{"formula": "CoPtNi2", "sg": "I4/mmm", "xc": "optB86b-vdW", "density of states within about 0.2 eV of the Fermi energy [states/eV per atom]": 1.323, "mean Fermi velocity ⟨vF⟩ [10⁵ m/s]": 2.653, "degree of spin polarisation around EF [%]": -66.88, "largest atomic spin magnetic moment [μB]": 1.733}
{"formula": "Ca2Mg2Cu", "case": "(11-20)-oriented film, thickness ≈ 8 Å, indices referred to the ordered cell", "xc": "r²SCAN", "density of states within about 0.2 eV of the Fermi energy [states/eV per atom]": 0.808}
{"formula": "Rb2TaF2Br4", "sg": "C2/m", "xc": "r²SCAN", "density of states within about 0.2 eV of the Fermi energy [states/eV per atom]": 0.487}
{"formula": "Ta2VSi2(100) surface", "sg": "P4/mbm", "case": "film thickness 12.9 Å", "xc": "r²SCAN", "density of states within about 0.2 eV of the Fermi energy [states/eV per atom]": 0.604}
{"formula": "LiNi2Si", "case": "(110)-oriented film, ~10 Å thick, outermost Li replaced by Cu", "xc": "rMS-RPBEl", "density of states within about 0.2 eV of the Fermi energy [states/eV per atom]": 0.531}
{"formula": "LaPdHg(10-10) surface", "sg": "P-62m", "case": "film thickness 20.0 Å", "xc": "r²SCAN", "density of states within about 0.2 eV of the Fermi energy [states/eV per atom]": 0.732}
{"formula": "Cu3Si", "sg": "Pm-3m", "case": "(111) surface, 10.4 Å film", "xc": "HSE03", "density of states within about 0.2 eV of the Fermi energy [states/eV per atom]": 0.279}
{"formula": "Y4Ru2Ag(0001) surface", "sg": "R-3m", "case": "film thickness 7.7 Å", "xc": "HSE06", "density of states within about 0.2 eV of the Fermi energy [states/eV per atom]": 0.454}
{"formula": "ordered Zr0.2Ti0.8Fe(110) surface", "sg": "P4/mmm", "case": "film thickness 4.2 Å", "xc": "PBEsol", "density of states within about 0.2 eV of the Fermi energy [states/eV per atom]": 1.360, "degree of spin polarisation around EF [%]": -39.53, "largest atomic spin magnetic moment [μB]": 1.260}
{"formula": "RuCo2Ni2Al5", "sg": "Cm", "xc": "HISS", "density of states within about 0.2 eV of the Fermi energy [states/eV per atom]": 0.161, "degree of spin polarisation around EF [%]": 5.86, "largest atomic spin magnetic moment [μB]": 1.595}
{"formula": "Ta10Ge7(10-10) surface", "sg": "P-31m", "case": "film thickness 13.4 Å", "xc": "r2SCAN-L", "density of states within about 0.2 eV of the Fermi energy [states/eV per atom]": 0.578}
{"formula": "β-MoGe2(100) surface", "sg": "I4/mmm", "case": "film thickness 8.2 Å", "xc": "r2SCAN+SOC", "density of states within about 0.2 eV of the Fermi energy [states/eV per atom]": 0.595}
{"formula": "AgAl6(11-20) surface", "sg": "R-3m", "case": "film thickness 7.2 Å", "xc": "LDA", "density of states within about 0.2 eV of the Fermi energy [states/eV per atom]": 0.394}
{"formula": "CaMgCu", "sg": "P4/nmm", "xc": "r²SCAN", "density of states within about 0.2 eV of the Fermi energy [states/eV per atom]": 0.567}
{"formula": "CaIrNiP2", "sg": "I-4m2", "xc": "LDA", "density of states within about 0.2 eV of the Fermi energy [states/eV per atom]": 0.636}
{"formula": "PtAg(10-11) surface", "sg": "R-3m", "case": "film thickness 7.2 Å", "xc": "MS-PBEl", "density of states within about 0.2 eV of the Fermi energy [states/eV per atom]": 1.051}
{"formula": "Ni5SnSe2", "sg": "I4/mmm", "case": "2D slab, number of layers: 2", "xc": "LDA", "density of states within about 0.2 eV of the Fermi energy [states/eV per atom]": 0.561}
{"formula": "Ti2BN", "sg": "Cmcm", "xc": "HSE12s", "density of states within about 0.2 eV of the Fermi energy [states/eV per atom]": 0.263}
{"formula": "YTi2Rh2(100) surface", "sg": "I4/mmm", "case": "film thickness 4.2 Å", "xc": "HSE06", "density of states within about 0.2 eV of the Fermi energy [states/eV per atom]": 0.798}
{"formula": "Y4Al2O(100) surface", "sg": "I4/mmm", "case": "film thickness 9.1 Å", "xc": "r²SCAN", "density of states within about 0.2 eV of the Fermi energy [states/eV per atom]": 0.708}
{"formula": "Nb3W4Mo(110) surface", "sg": "P4mm", "case": "film thickness 9.0 Å", "xc": "HSEsol", "density of states within about 0.2 eV of the Fermi energy [states/eV per atom]": 0.545}
{"formula": "CdO", "sg": "Fm-3m", "case": "(001) surface, 16.5 Å film", "xc": "PBEsol+SOC", "density of states within about 0.2 eV of the Fermi energy [states/eV per atom]": 0.224}
{"formula": "Co4Ni(110) surface", "sg": "I4/m", "case": "film thickness 11.6 Å", "xc": "PBEsol", "density of states within about 0.2 eV of the Fermi energy [states/eV per atom]": 1.090, "degree of spin polarisation around EF [%]": -70.95, "largest atomic spin magnetic moment [μB]": 1.916}
{"formula": "In2Te", "case": "(100)-oriented film, roughly 9 angstroms thick", "xc": "LDA", "density of states within about 0.2 eV of the Fermi energy [states/eV per atom]": 0.349}
{"formula": "NiAl(11-20) surface", "sg": "P3m1", "case": "film thickness 6.8 Å", "xc": "LDA", "density of states within about 0.2 eV of the Fermi energy [states/eV per atom]": 0.673}
{"formula": "V", "case": "(0001)-oriented film, ~11 Å thick, outermost V replaced by Nb", "xc": "r²SCAN", "density of states within about 0.2 eV of the Fermi energy [states/eV per atom]": 1.496}
{"formula": "Rh2AgGa2(100) surface", "sg": "P4/mbm", "case": "film thickness 7.1 Å", "xc": "HSEsol", "density of states within about 0.2 eV of the Fermi energy [states/eV per atom]": 0.366}
{"formula": "TiMo6(100) surface", "sg": "Fmmm", "case": "film thickness 6.3 Å", "xc": "r²SCAN", "remark": "doubtful", "density of states within about 0.2 eV of the Fermi energy [states/eV per atom]": 1.105}
{"formula": "Sc3RhGa3Si2", "sg": "P-62m", "case": "(10-10) surface, 11.3 Å film", "xc": "PBEsol", "density of states within about 0.2 eV of the Fermi energy [states/eV per atom]": 0.422}
{"formula": "Ca3InGa", "case": "(001)-oriented film, ~8 Å thick ({110} of the parent tetragonal lattice), outermost Ca replaced by Li", "xc": "r²SCAN", "density of states within about 0.2 eV of the Fermi energy [states/eV per atom]": 0.453}
{"formula": "HfAu4Ga", "sg": "Cmmm", "case": "(100) surface, 4.9 Å film", "xc": "HSE06", "density of states within about 0.2 eV of the Fermi energy [states/eV per atom]": 0.538}
{"formula": "MnGeSe4", "sg": "P2/m", "xc": "LDA", "density of states within about 0.2 eV of the Fermi energy [states/eV per atom]": 0.418, "degree of spin polarisation around EF [%]": -9.22, "largest atomic spin magnetic moment [μB]": 2.661}